DFT results

[HSE06 on r2SCAN+rVV10 geometries] Te:HfO2 in the non-polar Pbcn phase, 3.12% Te on cation sites, zero stress, one Hf31TeO64 special quasirandom structure (SQS) (remark: not checked against measurements): highest filled level relative to the polar Pca21 phase's (aligned at the anions) = 0.29 eV, lowest empty level relative to the polar Pca21 phase's (aligned at the anions) = 0.09 eV
[HSE06 on r2SCAN+rVV10 geometries] P21/c Hf0.5Zr0.5O2 with 18.8% of the cations replaced by Fe, charge-balanced by O vacancies at 4.69% site concentration, zero stress, one Hf13Zr13Fe6O61 special quasirandom structure (SQS) (remark: not checked against measurements; an electronic state is unsure): highest filled level relative to the polar Pca21 phase's (aligned at the anions) = -0.10 eV, lowest empty level relative to the polar Pca21 phase's (aligned at the anions) = -0.11 eV